## tetragonal AuAg2S2 (space group I4/mmm, tetragonal), (101) surface plane, 7.2 Å slab
SCAN+rVV10 results
remark: doubtful: it includes the strain energy of another functional's geometry
surface energy γ: 0.54 J/m2

## Tc2P3 (space group C2/m), (100) surface, 10.2 Å film
vdW-DF2 results
remark: doubtful: it includes the strain energy of another functional's geometry
surface energy γ: 0.75 J/m2

## trigonal Co3AgCu2 (space group P3m1, trigonal), (11-20) surface plane, 5.1 Å slab
DFT (PBEsol) results
surface energy γ: 1.93 J/m2

## hexagonal Zr3Co2Cu3 (space group P-62m, hexagonal), (10-10) surface plane, 17.0 Å slab
r2SCAN meta-GGA results
surface energy γ: 2.23 J/m2